Relaxed structures from a DFT study of interstitial B at the C core of the Frank partial of vacancy type in SiC (P63mc)

They can include metastable forms and reference structures, such as a clean host or a free molecule. Learned potentials proposed many of the starting structures, and made any amorphous part.

The defect in the dipole's cell (BC360Si360, charge +3), relaxed in r2SCAN with forces of up to 0.11 eV/Å left:
721
Lattice="15.9459 -19.0004 0.0069 16.0182 19.0004 0.1043 0 0 12.3107" pbc="T T T"
C 14.205 -6.497 0.032
C 5.376 4.882 0.032
Si 21.26 -10.876 0.053
C 21.254 -8.991 0.056
Si 19.473 -8.432 0.05
C 19.485 -6.545 0.066
Si 15.989 -5.935 0.055
Si 21.236 -5.868 0.071
C 16.043 -4.064 0.083
C 21.258 -4 0.088
Si 12.585 -3.359 0.066
Si 17.804 -3.442 0.095
C 17.888 -1.568 0.132
C 12.755 -1.533 0.138
Si 16.15 -0.94 0.133
Si 21.353 -0.918 0.14
C 8.975 2.858 0.115
C 14.292 3.406 0.137
C 19.491 3.421 0.141
Si 10.742 3.75 0.132
Si 21.244 3.993 0.138
Si 16.032 4.058 0.133
C 10.684 5.603 0.105
Si 7.111 5.751 0.071
C 16.007 5.931 0.111
C 21.273 5.85 0.101
Si 12.457 6.376 0.106
Si 17.768 6.574 0.107
C 7.124 7.656 0.068
C 12.466 8.256 0.089
C 17.767 8.467 0.086
Si 10.658 8.682 0.082
Si 15.991 9.083 0.086
C 10.662 10.569 0.065
Si 11.066 -0.899 0.158
C 11.097 0.898 0.216
C 16.137 0.926 0.163
Si 9.314 1.05 0.189
Si 14.4 1.547 0.167
Si 19.539 1.554 0.201
C 21.285 0.911 0.289
B 7.54 -0.44 0.798
C 25.273 0.455 1.346
Si 8.001 -5.292 1.44
C 8.049 -3.412 1.355
C 16.773 -16.745 1.503
C 18.608 -14.186 1.549
C 13.227 -14.041 1.513
Si 15.026 -13.485 1.531
C 9.729 -11.108 1.516
Si 13.284 -10.829 1.538
C 13.269 -8.939 1.549
C 7.948 -8.398 1.493
Si 11.52 -8.163 1.529
C 11.534 -6.282 1.536
C 6.178 -5.684 1.481
C 2.643 -2.886 1.467
Si 4.476 -2.287 1.463
Si 24.209 -1.09 1.537
C 4.433 -0.324 1.518
Si 0.772 0.334 1.462
Si 27.198 0.531 1.489
Si 2.647 2.897 1.518
Si 20.388 -13.487 1.57
C 15.039 -11.57 1.551
C 20.395 -11.569 1.584
Si 18.6 -10.985 1.573
C 18.598 -9.09 1.584
C 23.924 -8.745 1.603
Si 16.829 -8.457 1.575
Si 22.116 -8.304 1.599
C 16.849 -6.568 1.593
C 22.12 -6.435 1.608
Si 18.613 -5.939 1.606
Si 13.353 -5.847 1.573
Si 23.863 -5.716 1.6
C 18.654 -4.065 1.63
C 13.418 -3.996 1.609
C 23.848 -3.89 1.596
Si 15.2 -3.426 1.627
Si 20.399 -3.41 1.634
Si 9.866 -3.071 1.552
Si 25.494 -2.986 1.593
C 29.109 -2.927 1.573
C 30.886 -0.301 1.558
C 6.302 2.416 1.608
C 27.362 2.515 1.574
Si 29.185 3.028 1.593
Si 8.03 3.328 1.649
Si 23.871 3.798 1.578
C 8.022 5.224 1.623
C 23.93 5.641 1.589
C 13.367 5.84 1.649
C 18.638 5.932 1.649
Si 25.751 5.997 1.605
Si 9.773 6.101 1.639
Si 15.123 6.539 1.647
Si 20.412 6.51 1.638
C 9.795 7.984 1.623
Si 7.979 8.377 1.607
C 15.12 8.426 1.628
C 20.416 8.391 1.618
Si 23.993 8.714 1.605
Si 13.328 8.944 1.625
Si 18.654 9.08 1.621
C 13.317 10.848 1.606
C 18.644 10.981 1.606
Si 11.51 11.301 1.602
Si 22.204 11.404 1.601
Si 16.861 11.638 1.604
C 11.495 13.228 1.591
C 16.848 13.564 1.589
Si 13.223 14.096 1.584
Si 18.647 14.182 1.586
Si 14.975 16.76 1.568
C 15.303 -1.56 1.672
C 20.499 -1.548 1.673
C 10.041 -1.232 1.702
Si 13.581 -0.927 1.686
Si 18.737 -0.94 1.677
C 13.581 0.918 1.714
C 18.706 0.925 1.73
Si 11.845 1.499 1.749
Si 16.964 1.564 1.704
C 11.674 3.312 1.681
C 16.895 3.438 1.675
C 22.088 3.358 1.682
Si 13.411 3.989 1.673
Si 18.639 4.059 1.676
C 8.863 -0.183 1.825
Si 22.162 1.517 1.864
Si 6.05 0.541 2.056
C 7.451 -0.85 2.176
Si 24.494 1.268 2.831
Si 7.219 -2.642 2.857
C 14.033 -16.69 3.025
Si 15.862 -16.089 3.045
Si 8.855 -7.874 3.034
C 8.851 -5.981 3.007
Si 5.319 -4.958 3.017
C 5.364 -2.99 2.992
C 1.653 -0.317 3.013
Si 3.445 0.323 3.04
C 15.906 -14.167 3.069
Si 17.701 -13.542 3.09
Si 12.378 -13.303 3.054
C 17.713 -11.627 3.107
C 12.38 -11.392 3.073
Si 15.938 -10.967 3.095
Si 21.257 -10.872 3.133
Si 10.637 -10.58 3.058
C 15.937 -9.074 3.108
C 21.252 -8.988 3.134
C 10.605 -8.692 3.063
Si 14.181 -8.374 3.095
Si 19.471 -8.43 3.128
Si 24.795 -8.043 3.142
C 14.205 -6.497 3.112
C 19.484 -6.544 3.143
C 24.798 -6.168 3.138
Si 15.989 -5.935 3.133
Si 21.236 -5.868 3.149
Si 10.679 -5.598 3.075
Si 26.513 -5.272 3.136
C 10.733 -3.732 3.107
Si 12.572 -3.355 3.149
Si 22.991 -3.323 3.134
C 26.485 -3.313 3.129
Si 28.166 -2.319 3.107
C 23.16 -1.427 3.106
C 28.062 -0.269 3.051
Si 29.957 0.361 3.094
C 3.552 2.268 3.068
Si 5.34 3.043 3.128
C 24.692 3.087 3.098
Si 26.545 3.319 3.121
C 5.349 4.949 3.123
C 26.595 5.238 3.141
Si 23.071 6.326 3.138
C 7.123 7.666 3.146
C 23.075 8.198 3.143
C 10.662 10.57 3.142
C 21.305 10.844 3.143
C 15.974 10.986 3.146
Si 14.175 11.557 3.142
Si 19.54 11.587 3.143
C 14.146 13.499 3.126
C 19.534 13.512 3.127
Si 15.931 14.191 3.125
C 15.898 16.12 3.11
Si 17.717 16.755 3.11
C 16.043 -4.064 3.163
C 21.258 -4 3.165
Si 17.804 -3.442 3.173
C 17.887 -1.567 3.211
C 12.717 -1.527 3.222
Si 16.148 -0.939 3.214
Si 21.355 -0.918 3.218
C 16.135 0.927 3.242
Si 14.397 1.548 3.246
C 8.964 2.852 3.194
C 14.293 3.407 3.214
C 19.492 3.421 3.219
Si 10.727 3.743 3.21
Si 21.244 3.993 3.216
Si 16.032 4.059 3.21
C 10.68 5.601 3.183
Si 7.107 5.768 3.155
C 16.007 5.931 3.189
C 21.273 5.85 3.179
Si 12.454 6.375 3.185
Si 17.768 6.574 3.184
C 12.465 8.255 3.167
C 17.766 8.467 3.164
Si 10.658 8.683 3.16
Si 21.32 8.953 3.153
Si 15.99 9.082 3.163
Si 11.014 -0.9 3.259
C 11.024 0.893 3.287
Si 9.208 1.004 3.347
Si 19.541 1.555 3.279
C 21.287 0.911 3.367
C 8.017 -3.356 4.448
Si 6.058 0.471 4.444
C 25.273 0.455 4.424
Si 7.984 -5.26 4.526
C 2.621 -2.895 4.541
Si 4.441 -2.287 4.537
C 16.759 -16.744 4.587
C 18.6 -14.178 4.634
C 13.227 -14.041 4.591
Si 15.025 -13.485 4.61
C 15.039 -11.57 4.629
C 9.728 -11.108 4.594
Si 13.283 -10.829 4.616
C 13.268 -8.939 4.627
C 7.946 -8.398 4.573
Si 11.52 -8.161 4.608
C 11.533 -6.28 4.616
C 6.172 -5.68 4.558
Si 9.834 -3.04 4.642
Si 24.209 -1.09 4.615
C 4.339 -0.335 4.573
C 30.87 -0.303 4.645
Si 0.743 0.334 4.557
Si 27.197 0.53 4.568
Si 2.628 2.905 4.608
Si 14.968 16.758 4.648
Si 20.377 -13.466 4.668
C 20.39 -11.556 4.672
Si 18.596 -10.98 4.654
C 18.596 -9.086 4.662
C 23.924 -8.743 4.682
Si 16.828 -8.455 4.653
Si 22.116 -8.303 4.677
C 16.85 -6.568 4.67
C 22.12 -6.435 4.686
Si 18.613 -5.939 4.684
Si 13.352 -5.844 4.651
Si 23.863 -5.716 4.678
C 18.655 -4.065 4.707
C 13.414 -3.994 4.687
C 23.848 -3.89 4.674
Si 15.197 -3.425 4.704
Si 20.4 -3.41 4.711
Si 25.494 -2.986 4.671
C 29.105 -2.929 4.652
C 15.292 -1.558 4.747
C 6.269 2.426 4.663
C 27.362 2.515 4.652
Si 29.184 3.027 4.672
Si 8.012 3.325 4.721
Si 23.872 3.797 4.656
Si 13.407 3.987 4.747
C 8.018 5.227 4.7
C 23.93 5.641 4.667
C 13.366 5.839 4.726
C 18.638 5.933 4.726
Si 25.751 5.997 4.682
Si 9.77 6.1 4.717
Si 15.122 6.538 4.724
Si 20.412 6.51 4.716
C 9.794 7.984 4.701
Si 7.978 8.379 4.687
C 15.12 8.426 4.706
C 20.416 8.391 4.696
Si 23.992 8.715 4.683
Si 13.327 8.944 4.703
Si 18.654 9.08 4.699
C 13.317 10.848 4.684
C 18.642 10.98 4.684
Si 11.509 11.3 4.68
Si 22.203 11.407 4.679
Si 16.858 11.636 4.682
C 11.493 13.228 4.669
C 16.842 13.559 4.667
Si 13.221 14.095 4.662
Si 18.639 14.177 4.664
C 20.5 -1.548 4.75
C 9.949 -1.2 4.808
Si 13.567 -0.924 4.761
Si 18.739 -0.939 4.753
C 13.563 0.92 4.784
C 18.707 0.925 4.807
Si 11.816 1.493 4.816
Si 16.965 1.565 4.78
C 11.671 3.309 4.751
C 16.896 3.439 4.752
C 22.089 3.358 4.76
Si 18.64 4.059 4.753
Si 22.162 1.517 4.942
C 8.741 -0.095 4.954
C 7.281 -0.559 5.426
Si 7.175 -2.499 5.908
Si 24.494 1.268 5.91
C 14.03 -16.691 6.107
Si 15.858 -16.089 6.129
C 15.903 -14.167 6.15
Si 12.378 -13.302 6.132
Si 10.635 -10.578 6.136
C 10.603 -8.689 6.14
Si 8.852 -7.865 6.111
C 8.845 -5.965 6.081
Si 10.675 -5.589 6.149
Si 5.319 -4.945 6.09
C 5.348 -2.987 6.057
C 1.661 -0.315 6.096
C 28.059 -0.27 6.133
Si 3.471 0.327 6.104
C 3.547 2.265 6.143
Si 17.697 -13.54 6.173
C 17.711 -11.626 6.188
C 12.379 -11.392 6.151
Si 15.937 -10.967 6.174
Si 21.257 -10.87 6.216
C 15.937 -9.074 6.185
C 21.252 -8.986 6.214
Si 14.181 -8.373 6.172
Si 19.471 -8.43 6.207
Si 24.795 -8.043 6.221
C 14.206 -6.497 6.188
C 19.485 -6.543 6.221
C 24.798 -6.168 6.217
Si 15.99 -5.935 6.21
Si 21.236 -5.868 6.227
Si 26.513 -5.272 6.215
C 16.044 -4.064 6.237
C 21.259 -4 6.243
C 10.725 -3.721 6.181
Si 17.804 -3.441 6.249
Si 12.566 -3.349 6.224
Si 22.991 -3.323 6.212
C 26.484 -3.313 6.208
Si 28.165 -2.319 6.187
C 23.16 -1.427 6.184
Si 29.952 0.36 6.179
Si 5.347 2.996 6.187
C 24.691 3.086 6.176
Si 26.545 3.319 6.199
C 5.352 4.926 6.202
C 26.594 5.238 6.219
Si 7.104 5.761 6.233
Si 23.071 6.326 6.216
C 7.122 7.663 6.225
C 23.074 8.198 6.22
C 12.465 8.255 6.245
C 17.766 8.466 6.242
Si 10.658 8.682 6.238
Si 21.32 8.955 6.231
Si 15.99 9.082 6.241
C 10.662 10.569 6.221
C 21.305 10.846 6.221
C 15.973 10.985 6.224
Si 14.175 11.557 6.22
Si 19.54 11.589 6.22
C 14.146 13.499 6.204
C 19.533 13.514 6.203
Si 15.93 14.19 6.203
C 15.897 16.119 6.19
Si 17.715 16.757 6.19
C 17.888 -1.567 6.285
C 12.702 -1.521 6.295
Si 10.991 -0.887 6.329
Si 16.148 -0.938 6.285
Si 21.355 -0.918 6.295
C 16.134 0.928 6.313
Si 14.394 1.549 6.314
C 8.971 2.854 6.262
C 14.293 3.408 6.288
C 19.492 3.421 6.297
Si 10.727 3.741 6.281
Si 21.244 3.993 6.294
Si 16.031 4.059 6.286
C 10.682 5.6 6.258
C 21.273 5.85 6.257
C 16.007 5.932 6.266
Si 12.454 6.375 6.261
Si 17.768 6.575 6.262
C 11.026 0.903 6.372
C 21.287 0.911 6.445
Si 9.203 1.005 6.438
Si 19.541 1.555 6.356
Si 6.27 0.297 7.407
C 8.009 -3.313 7.508
C 25.272 0.455 7.503
C 7.945 -8.397 7.647
C 6.173 -5.672 7.632
Si 7.98 -5.231 7.593
C 2.629 -2.894 7.619
Si 4.456 -2.296 7.599
C 4.453 -0.339 7.577
Si 0.761 0.333 7.636
Si 27.196 0.53 7.648
C 16.764 -16.745 7.668
C 18.603 -14.184 7.713
C 13.226 -14.04 7.67
Si 15.024 -13.485 7.689
Si 20.385 -13.486 7.743
C 15.037 -11.57 7.708
C 9.727 -11.107 7.671
Si 18.599 -10.984 7.733
Si 13.283 -10.828 7.694
C 18.598 -9.089 7.74
C 13.268 -8.938 7.704
Si 16.83 -8.456 7.73
Si 11.52 -8.16 7.683
C 16.851 -6.569 7.747
C 11.534 -6.279 7.687
Si 13.353 -5.844 7.724
Si 9.834 -3.029 7.717
Si 25.494 -2.986 7.75
C 29.107 -2.928 7.731
Si 24.209 -1.09 7.693
C 30.879 -0.302 7.726
C 6.319 2.321 7.678
C 27.361 2.515 7.731
Si 2.637 2.899 7.681
Si 23.871 3.797 7.734
C 23.93 5.641 7.744
C 11.494 13.228 7.747
C 16.844 13.561 7.744
Si 13.222 14.096 7.741
Si 18.643 14.178 7.74
Si 14.972 16.76 7.728
C 20.393 -11.568 7.752
C 23.924 -8.745 7.76
Si 22.117 -8.303 7.756
C 22.12 -6.435 7.764
Si 18.614 -5.939 7.761
Si 23.863 -5.716 7.756
C 18.655 -4.065 7.784
C 13.418 -3.994 7.756
C 23.848 -3.89 7.752
Si 15.2 -3.425 7.778
Si 20.4 -3.41 7.789
C 15.3 -1.559 7.817
C 20.5 -1.547 7.827
Si 13.577 -0.923 7.826
Si 18.738 -0.939 7.829
Si 29.183 3.028 7.752
Si 8.028 3.31 7.783
C 11.677 3.315 7.825
C 16.895 3.439 7.828
C 22.088 3.358 7.838
Si 13.41 3.99 7.823
Si 18.639 4.059 7.831
C 8.022 5.217 7.776
C 13.368 5.841 7.803
C 18.638 5.933 7.804
Si 25.75 5.998 7.76
Si 9.773 6.096 7.792
Si 15.123 6.539 7.801
Si 20.411 6.51 7.793
C 9.795 7.981 7.779
Si 7.979 8.376 7.765
C 15.121 8.426 7.784
C 20.415 8.391 7.774
Si 23.992 8.715 7.759
Si 13.328 8.944 7.78
Si 18.654 9.081 7.777
C 13.317 10.848 7.762
C 18.643 10.981 7.762
Si 11.51 11.3 7.758
Si 22.206 11.413 7.755
Si 16.859 11.637 7.76
C 9.969 -1.195 7.897
C 13.578 0.921 7.855
C 18.706 0.925 7.883
Si 11.838 1.5 7.883
Si 16.964 1.565 7.854
Si 22.161 1.517 8.02
C 8.775 -0.096 8.073
C 7.314 -0.565 8.663
Si 7.199 -2.52 9.009
Si 24.492 1.268 8.988
C 8.851 -5.97 9.145
C 5.362 -2.993 9.135
C 14.033 -16.69 9.185
Si 15.863 -16.089 9.206
C 15.904 -14.168 9.228
Si 17.701 -13.545 9.249
Si 12.377 -13.302 9.21
C 12.379 -11.391 9.228
Si 10.636 -10.578 9.212
C 10.604 -8.69 9.215
Si 14.182 -8.374 9.249
Si 8.854 -7.867 9.181
Si 10.68 -5.593 9.22
Si 5.324 -4.947 9.167
C 10.739 -3.728 9.247
C 1.716 -0.316 9.161
C 28.062 -0.269 9.211
Si 3.554 0.321 9.152
C 3.575 2.25 9.211
Si 5.384 2.928 9.234
C 17.712 -11.63 9.266
Si 15.938 -10.968 9.252
Si 21.26 -10.876 9.292
C 15.938 -9.075 9.263
C 21.254 -8.99 9.291
Si 19.473 -8.432 9.284
Si 24.796 -8.044 9.298
C 14.207 -6.497 9.263
C 19.485 -6.545 9.299
C 24.799 -6.168 9.294
Si 15.99 -5.935 9.286
Si 21.236 -5.868 9.305
Si 26.514 -5.271 9.292
C 16.045 -4.064 9.314
C 21.258 -4 9.321
Si 12.578 -3.353 9.295
Si 17.805 -3.442 9.326
Si 22.99 -3.323 9.29
C 26.485 -3.313 9.286
Si 28.167 -2.318 9.265
C 23.159 -1.427 9.262
Si 29.96 0.361 9.257
C 8.986 2.851 9.338
C 24.691 3.087 9.254
Si 26.544 3.32 9.277
C 5.374 4.883 9.266
C 26.594 5.239 9.297
C 10.685 5.6 9.336
Si 7.111 5.75 9.306
C 21.273 5.85 9.334
C 16.008 5.932 9.344
Si 23.07 6.326 9.293
Si 12.456 6.375 9.338
Si 17.768 6.575 9.339
C 7.124 7.656 9.302
C 23.074 8.198 9.297
C 12.466 8.255 9.323
C 17.767 8.467 9.32
Si 10.658 8.681 9.315
Si 21.32 8.956 9.308
Si 15.991 9.083 9.319
C 10.663 10.569 9.298
C 21.306 10.848 9.297
C 15.975 10.987 9.302
Si 14.177 11.558 9.298
Si 19.541 11.59 9.297
C 14.149 13.501 9.282
C 19.537 13.514 9.281
Si 15.934 14.193 9.281
C 15.907 16.123 9.268
Si 17.733 16.757 9.266
C 17.889 -1.568 9.362
C 12.74 -1.528 9.363
Si 11.046 -0.887 9.388
Si 16.151 -0.939 9.36
Si 21.353 -0.918 9.373
C 11.076 0.905 9.441
C 16.138 0.927 9.391
Si 14.401 1.549 9.39
Si 19.539 1.554 9.434
C 14.293 3.407 9.366
C 19.49 3.421 9.374
Si 10.736 3.743 9.357
Si 21.243 3.993 9.371
Si 16.032 4.059 9.364
C 21.285 0.911 9.522
Si 9.264 1.01 9.495
Si 6.355 0.259 10.481
C 8.048 -3.369 10.575
C 25.272 0.455 10.58
C 16.778 -16.746 10.741
C 13.226 -14.04 10.747
C 9.728 -11.107 10.748
C 7.947 -8.398 10.723
C 6.18 -5.675 10.711
Si 7.998 -5.265 10.665
C 2.644 -2.891 10.699
Si 4.476 -2.3 10.676
C 4.519 -0.347 10.662
Si 0.793 0.333 10.705
Si 27.197 0.531 10.724
C 18.611 -14.192 10.785
Si 15.024 -13.485 10.765
Si 20.397 -13.506 10.81
C 15.038 -11.57 10.785
C 20.398 -11.581 10.822
Si 18.603 -10.99 10.808
Si 13.283 -10.829 10.771
C 18.6 -9.093 10.817
C 13.27 -8.939 10.781
C 23.925 -8.747 10.836
Si 16.831 -8.458 10.808
Si 22.118 -8.304 10.832
Si 11.521 -8.163 10.759
C 16.85 -6.569 10.825
C 22.121 -6.435 10.841
C 11.536 -6.282 10.763
Si 18.613 -5.939 10.839
Si 13.354 -5.846 10.802
Si 23.863 -5.716 10.833
C 13.421 -3.996 10.834
C 23.848 -3.89 10.83
Si 9.868 -3.044 10.782
Si 25.494 -2.986 10.827
C 29.112 -2.926 10.808
Si 24.209 -1.09 10.771
C 30.897 -0.301 10.798
C 6.35 2.288 10.768
C 27.361 2.516 10.808
Si 2.655 2.89 10.752
Si 29.184 3.028 10.828
Si 23.871 3.798 10.812
C 23.929 5.641 10.822
Si 25.75 5.998 10.837
Si 7.98 8.374 10.841
Si 23.992 8.714 10.836
C 13.318 10.849 10.84
C 18.644 10.981 10.84
Si 11.51 11.301 10.835
Si 22.206 11.409 10.833
Si 16.861 11.638 10.838
C 11.495 13.229 10.824
C 16.848 13.563 10.822
Si 13.224 14.097 10.818
Si 18.648 14.18 10.818
Si 14.98 16.762 10.804
C 18.654 -4.065 10.862
Si 15.203 -3.426 10.856
Si 20.399 -3.409 10.867
C 15.309 -1.561 10.897
C 20.498 -1.547 10.905
C 10.063 -1.212 10.945
Si 13.589 -0.927 10.906
Si 18.737 -0.94 10.908
C 13.593 0.917 10.938
Si 16.963 1.563 10.935
Si 8.033 3.308 10.854
C 11.678 3.314 10.909
C 16.894 3.438 10.907
C 22.088 3.358 10.915
Si 13.413 3.99 10.903
Si 18.639 4.059 10.909
C 8.026 5.213 10.853
C 13.369 5.841 10.881
C 18.638 5.932 10.882
Si 9.775 6.096 10.869
Si 15.124 6.539 10.879
Si 20.411 6.51 10.87
C 9.796 7.98 10.856
C 15.121 8.426 10.861
C 20.416 8.391 10.851
Si 13.328 8.945 10.858
Si 18.654 9.081 10.855
C 18.705 0.925 10.962
Si 11.861 1.502 10.96
C 8.908 -0.121 11.076
Si 22.161 1.517 11.098
C 7.519 -0.664 11.612
Si 7.237 -2.628 12.07
Si 24.493 1.268 12.065
C 8.857 -5.986 12.225
Si 5.328 -4.954 12.249
C 5.38 -2.981 12.22
C 1.734 -0.314 12.238
Si 3.586 0.328 12.244
C 14.036 -16.689 12.258
Si 15.866 -16.089 12.277
C 15.906 -14.168 12.302
Si 17.703 -13.546 12.321
Si 12.378 -13.302 12.287
C 17.713 -11.631 12.34
C 12.38 -11.392 12.306
Si 15.938 -10.968 12.328
Si 10.637 -10.58 12.29
C 15.938 -9.075 12.34
C 10.607 -8.693 12.294
Si 14.182 -8.374 12.327
Si 8.857 -7.876 12.26
Si 10.684 -5.602 12.299
C 10.747 -3.738 12.327
Si 28.168 -2.318 12.34
C 23.159 -1.426 12.339
C 28.064 -0.268 12.285
Si 29.963 0.362 12.327
C 3.587 2.251 12.291
Si 5.392 2.924 12.318
C 24.691 3.087 12.331
C 15.912 16.125 12.345
Si 17.74 16.761 12.342
Si 24.796 -8.044 12.375
C 24.799 -6.168 12.371
Si 26.514 -5.271 12.369
Si 22.99 -3.323 12.367
C 26.486 -3.313 12.363
Si 26.544 3.32 12.354
C 26.594 5.239 12.374
Si 23.071 6.326 12.371
C 23.075 8.199 12.375
Si 21.32 8.954 12.385
C 21.306 10.845 12.374
C 15.975 10.987 12.38
Si 14.177 11.559 12.375
Si 19.543 11.589 12.375
C 14.15 13.502 12.36
C 19.54 13.516 12.36
Si 15.936 14.195 12.358
